PBE predicts that Lu2Si2O7 (C2/m) has a lowest optical phonon frequency at Γ (imaginary shown as negative) of 87.70 1/cm.

AM05 gives CTiO4 (F-43m) a lowest optical phonon frequency at Γ (imaginary shown as negative) of -78.72 1/cm.

SevenNet-0+D3(BJ) (machine-learned potential) gives TiSiO4 (titanium orthosilicate) (R-3m) a lowest optical phonon frequency at Γ (imaginary shown as negative) of -180.6 1/cm.

PBEsol gives Ba2ZrSnO6 (P4/mmm) ((110)-plane biaxial strain: +3.6%, cell clamped out of plane) a lowest optical phonon frequency at Γ (imaginary shown as negative) of 64.60 1/cm, an average high-frequency dielectric constant of 4.805 and a directionally averaged long-wavelength refractive index of 2.192.

SevenNet-l3i5 (machine-learned potential) predicts that AlB2-type scandium diboride (uniaxial [11-20] strain of +2%) has a lowest optical phonon frequency at Γ (imaginary shown as negative) of 345.6 1/cm.

PBE predicts that La2NP (R-3m) (-1% (0001) biaxial strain) has a lowest optical phonon frequency at Γ (imaginary shown as negative) of -101.8 1/cm.

PBE gives Ag5CuSn2 (Pmm2) a lowest optical phonon frequency at Γ (imaginary shown as negative) of 51.01 1/cm.

SevenNet-l3i5 (machine-learned potential) gives Co4GeSi3 (P21) a lowest optical phonon frequency at Γ (imaginary shown as negative) of 110.6 1/cm.